Compound, Space group, Case, Functional, Remark, Surface energy [J/m²]
TaNbSb2, Imm2, "(010) surface plane, d_slab = 9.3 Å", DFT (PBEsol), -, 2.0
Hf4CN, Cmmm, "(010) surface plane, d_slab = 7.5 Å", DFT (PBEsol), -, 2.4
ZrTiSi4, C2/m, "(001) surface plane, d_slab = 7.2 Å", PET-OMat-S (machine-learned potential), -, 1.6
CSi3, R3m, "(11-20) surface plane, d_slab = 5.0 Å", DFT (PBEsol), -, 1.2
B20 PtAl, -, "(001) surface plane, d_slab = 4.9 Å", DFT (PBE), -, 1.4
Ga2Al3, C2/m, "(010) surface plane, d_slab = 7.4 Å", SevenNet-l3i5 (machine-learned potential), -, 0.6
MgZnSSe, R3m, "(11-20) surface, 10.0 Å film", r2SCAN meta-GGA, doubtful: it includes the strain energy of another functional's geometry, 0.5
sinoite (disilicon dinitride oxide), -, "(010) surface plane, d_slab = 8.3 Å", DFT-LDA, doubtful: it includes the strain energy of another functional's geometry, 2.3
SnSi2CGe2, P3m1, "(11-20) surface plane, d_slab = 5.6 Å", DFT-LDA, -, 1.2
MgCd3O4, Cm, "(010) surface, 8.9 Å film", PET-MAD-S 1.6 (machine-learned potential), -, 1.0
Ti3CN2, P-3m1, "(10-10) surface plane, d_slab = 7.8 Å", DFT (PBEsol), -, 3.3
rock salt cadmium(II) selenide, -, "(001) surface plane, d_slab = 14.2 Å", AM05, doubtful: it includes the strain energy of another functional's geometry, 0.3